First-principles data

- alpha-quartz SiO2 (space group P3221), Zr on Si's site next to interstitial Li, charge +1, atom: Zr with 4 O at 1.91 to 1.99 Å, part of the defect: r²SCAN ground-state Bader charge of Zr 2.63 e
- InGaZnO4 with an amorphous structure, O atom (of those within 4 Å) whose 1s level changes most at an O vacancy holding one H (charge +1): LAK ΔSCF on r2SCAN geometries (remark: not checked against measurements; a learned potential made the glass; without the cell's charged background, about 0.2 eV higher per unit of positive charge; some sites aren't minima in HSE06; some sites include a lasting rearrangement of the glass) O 1s core-level binding energy shift relative to the O average in the defect-free film, averaged over the 3 sites bonded to 2 In and 2 Zn -0.05 eV, O 1s core-level binding energy shift relative to the O average in the defect-free film, averaged over the 4 sites bonded to 3 In and 1 Zn -0.05 eV, O 1s core-level binding energy shift relative to the O average in the defect-free film, averaged over the 5 sites bonded to 1 In and 2 Ga 0.48 eV, O 1s BE shift vs. the defect-free film's O mean (average of the 3 sites with 1 In, 2 Ga, and 1 Zn nearest neighbors) 0.79 eV, O 1s BE shift vs. the defect-free film's O mean (average of the 4 sites with 1 In, 1 Ga, and 1 Zn nearest neighbors) 0.09 eV, O 1s BE shift vs. the defect-free film's O mean (average of the 4 sites with 1 In, 1 Ga, and 2 Zn nearest neighbors) 0.50 eV
- gaseous Se(NH2)(NEtMe), name: amido(ethylmethylamido)selenium: r2SCAN-D4//ωB97X-D3(BJ) (remark: not checked against measurements; the ion is at best metastable) adiabatic IE 7.05 eV, AEA (anion consists of loosely bound fragments) 0.16 eV, vertical detachment energy of the anion (weakly bound fragments) 2.12 eV
- monolayer NbOCl2 in the NbOI2 structure, at +2% strain along the metal-oxygen chain axis with the other axis held, relaxed from a polar start: DFT-LDA (remark: the same calculation in r2SCAN+rVV10 missed its lab check) polar displacement of the metals along the metal-oxygen chain axis 0.139 Å
- β-trisilicon tetranitride (space group P63/m), carbon at an interstitial site (C_i), net spin 1 μB at charge +3 and 0 μB at charge +2, in a metastable form at charge +2: HSE (remark: such values missed their lab check) PL band width W(0 K) for electron capture by the +3 state 0.75 eV
- Au(111) with 0.9 Br per nm² on its terrace, etch step *AuBr + *Br → AuBr2(g) (the Au is an adatom, and takes Br from the terrace), 1.16 nm² cell: RPBE//r2SCAN+rVV10 (remark: not checked against measurements) E_rxn to the adsorbed product state -0.59 eV
- polar orthorhombic (Pca21) HfO2 with Ce on 6.25% of the cation sites, (001) film at -3% biaxial strain, one quasi-random Hf30Ce2O64 cell, single domain, axis 1 the long one and 3 along the polarization as counted from fluorite: r2SCAN+rVV10 (remark: not checked against measurements; functionals disagree widely) effective thin-film piezoelectric coefficient d33,f (substrate-clamped, along the surface normal) -1.38 pm/V
- a-HfO2 with an OH site density of 6.7 sites/nm², reaction O-H* + Hf(MeCp)2Me2 → O-Hf(MeCp)2Me* + CH4 (Hf(MeCp)2Me2 = dimethylbis(methylcyclopentadienyl)hafnium) at a full inhibitor layer of butanethiol (bound by BuSH + OH* → C4H9S* + H2O; 3.3 per nm²), 1.19 nm² cell: r2SCAN+rVV10 (remark: not checked against measurements; a surface atom is drawn up, over an unknown barrier; one patch of a glass that a learned potential made) reaction energy before product desorption, relative to the separated reactants -0.40 eV, reaction energy between isolated reactants and isolated products -0.81 eV
- perovskite-type SrTiO3/CaZrO3 superlattice with (110) interfaces, 1 and 1 cation planes in turn, stress-free, space group Ccc2, pseudocubic axes a ≤ b: r2SCAN+rVV10 (remark: not checked against measurements) a-axis length 3.931 Å, unit-cell edge length b 3.931 Å, unit-cell edge length c 4.056 Å, V_f.u. 62.69 Å^3, mean metal–anion–metal bridging angle between octahedra 153.3 degrees, max. cell-angle deviation from 90° 0.1 degrees
- the reaction AlFI3* → AlI3* + F* on Al-terminated Al3Ti(110): harmonic transition-state theory on r2SCAN+rVV10//rev-vdW-DF2 (remark: the same calculation in rev-vdW-DF2 missed its lab check on barriers; the path may rise further; only an estimate, as no saddle converged; further bonds break past the saddle) log10 of the forward rate coefficient in s⁻¹ at 200 °C 2.2, log10 of the forward rate coefficient in s⁻¹ at 300 °C 4.0, log10 of the forward rate coefficient in s⁻¹ at 400 °C 5.3, common logarithm of the rate constant of the back reaction in s⁻¹ per site, at 300 °C and unit coverages -0.4
- a-In–Ga–Zn–O with cation ratio In:Ga:Zn = 1:2:1, H atom (neighbours Zn at 1.78 Å (which has 4 O), Ga at 2.19 Å (5 O); nearest O at 2.11 and 2.59 Å) with the most spin in its sphere at interstitial H (charge 0; as H on metal; nearest metals Zn at 1.8 Å, Ga at 2.2 Å, In at 3.2 Å, In at 3.3 Å and Ga at 3.3 Å): HSE06 on r2SCAN geometries (remark: a learned potential made the glass; the structure isn't a minimum in HSE06; this form is never the stable one in HSE06) A_iso(¹H) 1020 MHz, weakest principal hyperfine coupling to the hydrogen-1 nucleus 1017 MHz, middle eigenvalue of the ¹H hyperfine matrix (ordered by magnitude) 1021 MHz, A_max(¹H) (hyperfine principal value of largest magnitude) 1023 MHz
- an isolated pair of neutral Ag and Te atoms, lowest electronic state found, head-on collision, by centre-of-mass energy: scalar-relativistic MP2 (remark: not checked against measurements) minimum internuclear distance at a collision energy of 1 eV 1.975 Å, minimum internuclear distance at a collision energy of 3 eV 1.882 Å, minimum internuclear distance at a collision energy of 10 eV 1.703 Å, minimum internuclear distance at a collision energy of 30 eV 1.487 Å, minimum internuclear distance at a collision energy of 100 eV 1.226 Å, minimum internuclear distance at a collision energy of 300 eV 0.983 Å
- amorphous In-Zn oxide (In:Zn = 1:5), O atom (bonded to 1 In and 3 Zn; 3.15 Å from the defect) at interstitial H (charge -1; as H on metal; nearest metals Zn at 1.6 Å, Zn at 1.7 Å, Zn at 2.4 Å, Zn at 2.6 Å and Zn at 3.1 Å): LAK on r2SCAN geometries (remark: such values missed their lab check; a learned potential made the glass; usually not the lowest form at this charge) nuclear quadrupole coupling constant C_Q of ¹⁷O 2.12 MHz
- isolated neutral O–Ca atom pair, lowest electronic state found, classical scattering by the repulsive part of the potential, by centre-of-mass energy: scalar-relativistic CCSD(T) (remark: not checked against measurements; less sure, as one determinant describes the pair poorly) MTCS at 100 eV 2.07 Å², MTCS at 300 eV 1.22 Å², MTCS at 1000 eV 0.560 Å², MTCS at 3000 eV 0.223 Å²
- Ir on Ti's site in amorphous Ti35Al15N50, mean over sites: r²SCAN (remark: not checked against measurements; a learned potential made the glass; some hops don't start from their lowest state; sites were chosen for an easy hop of the host's atom) E_m (hop into adjacent Ti vacancy) 0.66 eV
- bare Cu(111) surface, Si atom (in C2H6ClSi; bonded to 2 C and Cl, and to 3 Cu of the surface) of reacted SiMe2Cl2 (split into C2H6ClSi (on Cu) and Cl (on Cu)), coverage 1.14 per nm²: RPBE ΔSCF on r2SCAN+rVV10 geometries (remark: its lab check passed, but had no case like this; other products may be lower) E_B(Si 2p3/2) (E_F = 0, calibrated to one experimental line) 100.37 eV
- Ir(111) with an adatom, reaction IrCl2(PMe3)2* → IrCl2(PMe3)2(g) at the added Ir atom (originally bonded to 3 Ir), 1.59 nm² cell: r2SCAN+rVV10 (remark: not checked against measurements; a state may be metastable) energy change on desorption of the etch product 4.51 eV
- Al(CH2CHCH2)Cl* → AlCl* + CH2CHCH2* on Al/Co-terminated CoAl(110): harmonic transition-state theory on rev-vdW-DF2 (remark: this method missed its lab check on barriers) log10 of the forward rate coefficient in s⁻¹ at 200 °C 11.7, log10 of the forward rate coefficient in s⁻¹ at 300 °C 11.9, log10 of the forward rate coefficient in s⁻¹ at 400 °C 12.0, common logarithm of the rate constant of the back reaction in s⁻¹ per site, at 300 °C and unit coverages 9.1
- the gas-phase reaction TaCl4(iPr-amd) → TaCl4 + iPr-amd, iPr-amd: N,N'-diisopropylacetamidinato: a collision-limit estimate on r2SCAN-D4//PBE0-D3(BJ) (remark: not checked against measurements) log10 of the upper limit to the high-pressure-limit rate constant (s⁻¹) at 200 °C -19.6, log10 of the upper limit to the high-pressure-limit rate constant (s⁻¹) at 300 °C -12.5, log10 of the upper limit to the high-pressure-limit rate constant (s⁻¹) at 400 °C -7.5
- bare W(110), HCOOH adsorbed, 1.13 nm² cell: r2SCAN+rVV10 adsorption energy for molecular (undissociated) adsorption, negative if favorable -2.10 eV
- dissociation of adsorbed CH3CHO into adsorbed CH3CO and H on Mo(110): harmonic transition-state theory on optB88-vdW//rev-vdW-DF2 (remark: the same calculation in rev-vdW-DF2 missed its lab check on barriers) log10 of the forward rate coefficient in s⁻¹ at 200 °C 11.0, log10 of the forward rate coefficient in s⁻¹ at 300 °C 11.4, log10 of the forward rate coefficient in s⁻¹ at 400 °C 11.7, common logarithm of the rate constant of the back reaction in s⁻¹ per site, at 300 °C and unit coverages 5.4, log10 of the reactive sticking coefficient at 300 °C 0.0
- H2O adsorbed on δ-Ni2Si(100) (b < a < c setting) with Ni termination: detailed balance with unit sticking on rev-vdW-DF2 (remark: this method missed its lab check on binding energies) log10 k_des (s⁻¹) at 200 °C 8.5, log10 k_des (s⁻¹) at 300 °C 9.5, log10 k_des (s⁻¹) at 400 °C 10.2
- dimerized Si(100) (2×1) with a monolayer of F, one on each dimer atom, Cl atom (bonded to Si of the surface) of reacted AlCl3 (split into AlCl2F (with F from the slab, on F) and Cl (on Si)), coverage 0.85 per nm²: PBEsol ΔSCF on r2SCAN+rVV10 geometries (remark: not checked against measurements; other products may be lower) ΔE_B(Cl 2p3/2) relative to Al-bonded Cl in AlCl3 gas -1.09 eV
- zinc(II) oxide, arsenic-on-oxygen substitution (As_O), charge 0, spin 1/2, about Cs symmetry, nucleus: O with 4 Zn at 1.97 to 1.99 Å, 3.33 Å from the atom with the most spin, mean of 2 alike: DD-PBE0 on HSE06 geometries ¹⁷O A_iso -14.1 MHz, anisotropic ¹⁷O hyperfine coupling constant b (A∥ = a + 2b) -5.42 MHz, ¹⁷O quadrupolar coupling constant C_Q -0.75 MHz, Voronoi atomic spin population ρ 0.032 electrons